First-principles data

vanadium nickel silicide VNiSi in P-62m, point defect Sb_Si (next to 6 Ni and 3 V), doped with 16.7% antimony by PBE (remark: not the ground state) -> density of states within about 0.4 eV of the Fermi level 0.938 states/eV per atom, spin polarisation near the Fermi level 16.86 %, net spin moment of the cell 4.67 μB, largest spin moment on one atom 0.696 μB
Pd₆SiGe₂ in P-6 by PBEsol -> density of states within about 0.4 eV of the Fermi level 0.217 states/eV per atom, energy of mixing from Pd2Ge and Pd2Si in the P-62m structure 6.626 meV/atom
TaSiC₂ in P3m1, point defect Sb_Si (site 3 of 3), 1/9 substitution by LDA -> density of states within about 0.4 eV of the Fermi level 0.362 states/eV per atom
C15 HfZn2 in Fd-3m by BLYP (remark: doubtful) -> density of states within about 0.4 eV of the Fermi level 0.915 states/eV per atom
Na3Li3ZnGa2 in Cm by AM05 -> density of states within about 0.4 eV of the Fermi level 0.403 states/eV per atom
zirconium vanadium carbide Zr₄VC₅ in R-3m by PBEsol -> density of states within about 0.4 eV of the Fermi level 0.289 states/eV per atom
ZrSn₃AsTe₇ in Cm, distant dopant pair by PBE -> density of states within about 0.4 eV of the Fermi level 0.575 states/eV per atom
gallium aluminum indium antimonide Ga₃AlIn₂Sb₆ in Cm by rev-vdW-DF2 (remark: doubtful: the cells may differ in a second way, such as a distortion that only some of them made, so their differences needn't come from the stated change) -> density of states within about 0.4 eV of the Fermi level 0.419 states/eV per atom
Zr8C3N5 in Cm, Si substituting for C (site 2 of 3), 1 in 9 by r2SCAN -> density of states within about 0.4 eV of the Fermi level 0.274 states/eV per atom
PbSiGe2 in Pmn21 by r2SCAN -> density of states within about 0.4 eV of the Fermi level 0.104 states/eV per atom
tantalum tungsten chromium nitride Ta₃W₂Cr₃N₄ in P4mm by PBE -> density of states within about 0.4 eV of the Fermi level 0.383 states/eV per atom
Si4C3Ge in Pmm2, Al substituting for Si (next to 2 C), 1 in 16 by rev-vdW-DF2 -> density of states within about 0.4 eV of the Fermi level 0.072 states/eV per atom